Measurements on AcOCl (P4/nmm) find a density of 7.23 g/cm³ (298 K). Calculations on AcOCl [P4/nmm, tetragonal] with DFT-r2SCAN yield a shear modulus of elasticity of 34.5 GPa, an elastic modulus (E) of 89.0 GPa, a Poisson's ratio σ of 0.29, a density of 7.14 g/cc, a bulk modulus B of 70.5 GPa and a universal anisotropy index A^U of 0.44.